Hf2ZrSnTi4O16 [C2] by PBEsol+U (remark: doubtful: it includes the strain energy of another functional's geometry) -> ΔE_mix vs. I-4 HfZrTi2O8 and I-4 HfSnTi2O8 -0.028 meV per atom